According to rVV10, a Hg atom occupying a Tl lattice site (HgTl) (site 1 of 2) in AcYTl₂Se₄ (space group P2/m) (on 1 of 8 sublattice sites) (remark: doubtful: the moment doesn't fit the electron count, so bands are partly filled on this k-mesh) has a net spin magnetic moment per cell of 0.663 Bohr magnetons and a maximum local spin moment of 0.173 Bohr magnetons.
At the DFT-PBEsol level, Sc₂Rh₆B (space group Fm3̄m) shows a volume per atom of 14 Å^3/atom.
According to B3LYP, LiCuRuBr₆ (space group R3) (remark: doubtful) has a computed bandgap energy of 0.2 eV.
According to HSE06+D3, a two-dimensional structure of SbSeCl (space group C2/m) (4-layer) has a VBM depth below vacuum of 6.3 eV.
At the DFT-r2SCAN level, Sn substituting for Ga in Mo2Ga2C (space group P63/mmc) (1 in 16) shows an a of 3.061 Å, a length of lattice vector c of 17.98 Å, a doped-site bond distance d_avg, averaged over the 10 nearest neighbours of 2.933 Å and a relative variation of the volume per atom of 1.158 %.
According to rVV10, a sheet of InTe (space group R-3m) (3 layers) has an EA of 4.6 eV.
At the DFT-r2SCAN level, a Cl atom occupying a Se lattice site (ClSe) (site 1 of 3) in La₈Ge₃Se₅ (space group R3̄m) (on 1 of 10 sublattice sites) shows a mean density of states in a window of roughly ±0.4 eV centred on EF of 0.324 states/eV per atom.
At the DFT-HSE06 level, the (10-10) surface of Pd6Sn2Si (space group P-62m) (12.0 Å film) (remark: doubtful: it includes the strain energy of another functional's geometry) shows a surface energy of 1.3 J/m^2.
At the DFT (LDA) level, a two-dimensional structure of Hf₂PtSe₃Te₃ (space group Cm) (1 monolayer) (remark: doubtful: the cells may differ in a second way, such as a distortion that only some of them made, so their differences needn't come from the stated change) shows a VBM depth below vacuum of 5.1 eV.
According to MACE-MPA-0 (machine-learned potential), Y₅Ta₂O₁₂ (space group C2/m) has a G_Hill of 62.10 GPa, a VRH-averaged elastic modulus E of 163.1 GPa, a highest Γ-point phonon frequency of the simulation cell of 680.6 cm⁻¹, a Voigt-Reuss-Hill Poisson ratio ν_VRH of 0.314, a polycrystalline longitudinal elastic wave velocity vl of 5.987 km s⁻¹ and a polycrystalline shear wave velocity of 3.120 km s⁻¹.
According to DFT (LDA), AgCu₅(010) surface (space group Cmmm) (d_slab = 21.9 Å) (remark: doubtful) has a mean density of states in a window of roughly ±0.2 eV centred on EF of 0.243 states/eV per atom.
According to DFT-PBEsol, a Sn atom occupying a Si lattice site (SnSi) in Ta₅B₂Si (space group Fmmm) (on 1 of 4 sublattice sites) has a mean density of states in a window of roughly ±0.4 eV centred on EF of 0.341 states/eV per atom.